Calculated properties

When ScTlTe3 in Cmc2_1 (cell parameters taken from ScInTe3) is calculated with HSE06+D3(BJ), the calculated lowest direct bandgap is 0.548 eV. We ran r2SCAN meta-GGA on SrCu3O4 in Cmmm (remark: without LO-TO splitting) and found that its highest phonon wavenumber at q = 0 (without LO–TO splitting) is 603 cm⁻¹.